| Crystal | Symmetry | Case | Functional | Remark | Result |
|---|---|---|---|---|---|
| Rh3Bi2S2 | R-3m | Mn substituting for Rh, 1 in 12 | r2SCAN meta-GGA | doubtful | M_tot per cell 5.001 Bohr magnetons |
| PdAu2Zn6(001) | C2/m | 7.8 Å film | r2SCAN meta-GGA | doubtful | work function 4.6 eV |
| Cd3Hg2Se5(11-20) | R3m | 6.5 Å film | HSE06 hybrid DFT | - | surface energy 0.3 J/m² |
| defect antifluorite Li6CoO4 | - | N substituting for O, 1 in 16 | TASK | - | M_tot per cell 13 Bohr magnetons; largest atomic spin magnetic moment 2.852 Bohr magnetons |